Compound & Space group & Theory & Result \\
\hline
TaTc & Pm-3m & r2SCAN meta-GGA & ΔE$_{f}$ -0.6 eV per atom \\
double perovskite Ba$_{2}$NiMoO$_{6}$ & - & a search for hops corrected in HSE06 (with a learned potential, which alone relaxed some or all structures) & O vacancy migration barrier for 3D diffusion (HSE06) 1.26 eV \\
(010) Sc$_{5}$Rh$_{2}$In$_{4}$ surface & Pbam & r2SCAN meta-GGA & electron work function 3.6 eV \\
hafnium(IV) silicate & I4$_{1}$/amd & r2SCAN meta-GGA & surface V_O formation energy 5.67 eV \\